{"formula": "gaseous ZnMe(CF3)", "case": "name: methyl(trifluoromethyl)zinc", "xc": "ωB97M-V//ωB97X-D3(BJ)", "first vertical ionization energy [eV]": 10.49}
{"formula": "gaseous MoCp(allyl)(CO)", "case": "name: (allyl)(carbonyl)(cyclopentadienyl)molybdenum", "xc": "B2GP-PLYP-D3(BJ)//ωB97X-D3(BJ)", "remark": "not checked against measurements; a ground state's spin is unsure", "first vertical ionization energy [eV]": 6.97, "adiabatic ionization energy (AIE) [eV]": 6.36, "EA_vert [eV]": 1.01, "adiabatic EA [eV]": 1.34}
{"formula": "gaseous InMeCl", "case": "name: chloro(methyl)indium", "xc": "CCSD(T)//ωB97X-D3(BJ)", "remark": "not checked against measurements", "first vertical ionization energy [eV]": 7.94, "adiabatic ionization energy (AIE) [eV]": 6.96, "EA_vert [eV]": 1.73, "adiabatic EA [eV]": 2.17, "anion vertical detachment energy [eV]": 2.42}
{"formula": "gaseous V(NH2)", "case": "name: amidovanadium", "xc": "r2SCAN-D4//ωB97X-D3(BJ)", "remark": "not checked against measurements", "first vertical ionization energy [eV]": 6.71, "adiabatic ionization energy (AIE) [eV]": 6.69, "EA_vert [eV]": 0.37, "adiabatic EA [eV]": 0.38, "anion vertical detachment energy [eV]": 0.40}